Computed values

r²SCAN gives SnNa$_3$F$_5$ (P2/m) a density of 3.22 g cm⁻³, an E$_{hull}$ (compound itself excluded from the hull) of 198 meV per atom and a cohesive energy of 3.80 eV atom⁻¹.